Formula; Symmetry; Functional; ΔEf [eV per atom]
V5Al2H2; C2/m, no. 12; DFT-r2SCAN; -0.25
NaCuF4; P21/c; DFT-r2SCAN; -2.12
MgCo6Ga5; Immm, no. 71; DFT-r2SCAN; -0.16
half-Heusler NbIrGe; -; DFT-r2SCAN; -0.73
Sr2AcPaAs4; P2/m; r²SCAN+rVV10; -1.48
KLiCuI3; P21/m, no. 11; r²SCAN+rVV10; -1.06
YMg2Pt; Cmcm, no. 63; DFT-r2SCAN; -0.76
La5GeBi4; I4/m; r²SCAN+rVV10; -1.17